DFT results

crystal, symmetry, method, result
Sc2RuCu, P4/mmm, r2SCAN, average QTAIM charge of Sc 1.49 e; average QTAIM charge of Ru -1.75 e; average QTAIM charge of Cu -1.23 e
BaSrTeS, No. 160, r2SCAN+rVV10, energy separation ΔE to the next valence band 0.00 eV